DFT results

Cd4 S1 Se1 Te2 in I-42m, nitrogen-on-sulfur substitution, under the most favorable growth conditions for the defect by r²SCAN+rVV10 with HSE06 band edges → midgap formation energy 2.74 eV
O8 Ti1 Zr3 in I-42m, zirconium self-interstitial, under the most favorable growth conditions for the defect by r²SCAN with HSE06 band edges (remark: further charges may be stable) → midgap formation energy -0.43 eV
Mg1 O6 Sr2 Te1 in C2/m, tellurium on the magnesium site, under the most favorable growth conditions for the defect by r²SCAN with HSE06 band edges (remark: further charges may be stable) → midgap formation energy 2.09 eV
Ca3 P14 Si8 in P2₁/c, phosphorus vacancy, 4e position (0.16, 0.55, 0.87), grown under conditions most conducive to this defect by r²SCAN with HSE06 band edges (remark: further charges may be stable) → midgap formation energy 1.52 eV
S2 Sn1 in R-3m, sulfur vacancy, 6c site at fractional coordinates (0, 0, 0.14), growth optimized for forming this defect by r²SCAN+rVV10 with HSE06 band edges (remark: further charges may be stable) → midgap formation energy 1.19 eV
As2 Ru3 Ti2 in R3m, tin-on-arsenic substitution, Wyckoff 3a (0, 0, 0.25), at the chemical potential limit that most favors the defect by r²SCAN with HSE06 band edges → midgap formation energy 0.41 eV
Cd1 Cu2 S1 Sn1 Te3 in Cm, antimony-on-tin substitution, under the most favorable growth conditions for the defect by r²SCAN+rVV10 with HSE06 band edges → midgap formation energy 0.76 eV
Cd1 Cu2 Ge1 S2 Se2 in Fmm2, neodymium-on-cadmium substitution, under the most favorable growth conditions for the defect by r²SCAN with HSE06 band edges → midgap formation energy 1.31 eV
GaS in R-3m, Se on S's site, in the growth that favours it most by r²SCAN+rVV10 with HSE06 band edges → midgap formation energy 0.10 eV
Mg1 Se4 Zn3 in P-43m, zinc vacancy, under the most favorable growth conditions for the defect by r²SCAN with HSE06 band edges → midgap formation energy 1.38 eV
H2 O3 P1 Rb1 in P2₁/c, carbon-on-oxygen substitution, Wyckoff position 4e at (0.33, 0.13, 0.76), chemical potentials fixed by the host's decomposition products by r²SCAN with HSE06 band edges → midgap formation energy 5.02 eV
ZnAlAsSe in R3m, N on Se's site, in the growth that favours it most by r²SCAN with HSE06 band edges → midgap formation energy 2.21 eV
zircon-type ScVO₄, fluorine-on-oxygen substitution, under the most favorable growth conditions for the defect by r²SCAN with HSE06 band edges (remark: further charges may be stable) → midgap formation energy 0.01 eV
half-Heusler ScNiSb, selenium-on-antimony substitution, under the most favorable growth conditions for the defect by r²SCAN with HSE06 band edges → midgap formation energy 1.21 eV
CaMgGe2O6 in C2/c, Mg on Ca's site, in the growth that favours it most by r²SCAN with HSE06 band edges → midgap formation energy 0.45 eV
ZrOS in P213, Al on Zr's site, in the growth that favours it most by r²SCAN with HSE06 band edges (remark: further charges may be stable) → midgap formation energy 1.97 eV